Simulation summary

Task: estimate the r2SCAN result for ordered CuGa₀.₅Al₀.₅TeSe in C2.
Answer: average Te-site bond length (4 nearest neighbors) 2.583 angstrom